{"compound": "GaS", "space_group": "P63/mmc, no. 194", "system": "started as NiAs type", "method": "r²SCAN+D3(BJ)", "remark": "doubtful", "energy difference ΔE with respect to the P-6m2 phase [meV atom⁻¹]": 369.2}